Task: estimate the r2SCAN+rVV10 result for NdSeCl in P21/c.
Answer: mass density 4.95 g/cc and decomposition energy (negative if stable) 42 meV per atom

Q: What does r2SCAN+rVV10 give for Sr3Zn4Ge4 in Immm?
A: The mass density is 5.59 g/cc, the decomposition energy (negative if stable) is 5 meV per atom, the cohesive energy Ec is 3.16 eV atom⁻¹ and the electronic DOS g(EF) is 0.26 per eV per atom.

Q: What does DFT (PBEsol) give for CoIn2 in Fddd?
A: The mass density is 9.04 g/cc, the decomposition energy (negative if stable) is 39 meV per atom and the electronic DOS g(EF) is 0.76 per eV per atom.
Measurements on it find a density of 8.68 g/cm³ (CuMg2 type).

Task: estimate the r2SCAN meta-GGA result for Ti3Cu4Al2 in Cmcm.
Answer: mass density 5.92 g/cc, decomposition energy (negative if stable) 0 meV per atom, cohesive energy Ec 4.41 eV atom⁻¹ and electronic DOS g(EF) 0.51 per eV per atom

Task: estimate the r2SCAN+U result for Mg7RhMo16O32 in I-42m.
Answer: mass density 5.65 g/cc

Task: estimate the r2SCAN+rVV10 result for monoclinic InVO4 in C2/m.
Answer: mass density 4.64 g/cc, decomposition energy (negative if stable) 26 meV per atom and cohesive energy Ec 5.45 eV atom⁻¹
When InVO4 (phase not stated) is measured, the density is 4.61 g/cm³ (crystalline phase).

Q: What does r2SCAN meta-GGA give for Pb7SiO16 in Immm?
A: The mass density is 9.04 g/cc, the decomposition energy (negative if stable) is 94 meV per atom and the cohesive energy Ec is 4.00 eV atom⁻¹.

Q: What does r2SCAN+rVV10 give for NiRhSb6 in C2/m?
A: The mass density is 7.57 g/cc, the decomposition energy (negative if stable) is 27 meV per atom, the cohesive energy Ec is 3.71 eV atom⁻¹ and the electronic DOS g(EF) is 0.36 per eV per atom.

Task: estimate the r2SCAN meta-GGA result for Ba3Ga5 in P63/mmc.
Answer: mass density 5.70 g/cc, decomposition energy (negative if stable) 40 meV per atom, cohesive energy Ec 3.05 eV atom⁻¹ and electronic DOS g(EF) 0.37 per eV per atom

Task: estimate the r2SCAN+rVV10 result for Au2TeS in Cm.
Answer: mass density 9.49 g/cc, decomposition energy (negative if stable) 24 meV per atom, cohesive energy Ec 3.32 eV atom⁻¹ and electronic DOS g(EF) 0.08 per eV per atom

Q: What does DFT (PBEsol) give for W11Cr5 in Pm?
A: The mass density is 16.41 g/cc, the decomposition energy (negative if stable) is 92 meV per atom and the electronic DOS g(EF) is 0.59 per eV per atom.

Task: estimate the r2SCAN meta-GGA result for Ba7SrTi8O24 in I4mm.
Answer: mass density 5.87 g/cc, decomposition energy (negative if stable) 4 meV per atom and cohesive energy Ec 6.45 eV atom⁻¹

Task: estimate the r2SCAN meta-GGA result for CaNi2Sn in Pmma.
Answer: mass density 6.30 g/cc, decomposition energy (negative if stable) 44 meV per atom, cohesive energy Ec 3.98 eV atom⁻¹ and electronic DOS g(EF) 0.77 per eV per atom

Q: What does r2SCAN+U give for Li7W5O16 in P-1?
A: The mass density is 6.57 g/cc and the decomposition energy (negative if stable) is 68 meV per atom.

Q: What does r2SCAN meta-GGA give for ErPdGa2 in Cmcm?
A: The mass density is 9.57 g/cc, the decomposition energy (negative if stable) is -35 meV per atom and the electronic DOS g(EF) is 0.36 per eV per atom.

Q: What does r2SCAN meta-GGA give for In2Se2S in Cc?
A: The mass density is 4.79 g/cc, the decomposition energy (negative if stable) is 25 meV per atom and the cohesive energy Ec is 3.25 eV atom⁻¹.